amorphous HfO₂ with 6.7 OH groups/nm², surface Hf atom (bonded to 6 O, and to O of the adsorbate; 3.1 Å below the adsorbate-free surface's top heavy atom; one of 2 alike) beside adsorbed atomic O, at a coverage of 0.84/nm² / PBEsol ΔSCF on r2SCAN+rVV10 geometries (remark: its lab check passed, but had no case like this; one small patch, and a learned potential made the glass; its calibration, in a metal, may not carry over; a bond of the surface opens; less sure for a transition metal in a compound) / Hf 4f7/2 binding energy (referenced to the vacuum level of the adsorbate-free surface, calibrated to one measured line) 20.39 eV